DFT results

the reaction AlHCl* → AlH* + Cl* on Al-terminated θ-CuAl2(001) | rev-vdW-DF2 (remark: this method missed its lab check) | activation barrier from the adsorbed reactant 0.39 eV
silicon (Si), complex of substitutional Au and an interstitial F atom, charge 0, spin 1, about Cs symmetry, nucleus: Si with 4 Si at 2.35 to 2.37 Å, 3.83 Å from the atom with the most spin, mean of 2 alike | r2SCAN on HSE06 geometries (remark: the ground state is unsure) | net spin on the atom (in its Voronoi cell) 0.010 electrons
a-InGaZnO4 model prepared by cooling at 3 K/ps, Ga atom (neighbours O at 1.82, 1.83, 1.84 and 1.86 Å; nearest metal Ga at 3.04 Å; 2.51 Å from the defect) at interstitial H (charge 0; as H on metal; nearest metals Zn at 1.7 Å, In at 2.4 Å, Ga at 2.5 Å, Ga at 2.6 Å and In at 3.0 Å) | LAK on r2SCAN geometries (remark: a learned potential made the glass; the isotropic part lacks core polarization; this form is never the stable one in HSE06) | isotropic ⁶⁹Ga hyperfine coupling -24.9 MHz | principal ⁶⁹Ga hyperfine value (smallest in size) -24.5 MHz | principal ⁶⁹Ga hyperfine value (middle in size) -25.1 MHz | principal ⁶⁹Ga hyperfine value (largest in size) -25.1 MHz
Ru 6-atom cluster supported on TiN(111) with a complete NH layer occupying the next layer of N sites, most stable 3D or vertical isomer | r2SCAN+rVV10 (remark: an idealized termination) | shortest Ru-Ru distance within the cluster 2.28 Å | shortest distance to a surface N atom 1.99 Å | net Bader charge on the cluster 0.48 e | net Hirshfeld spin moment on the cluster 6.2 μB | adhesion energy against the free cluster frozen in this shape (positive if bound) 5.42 eV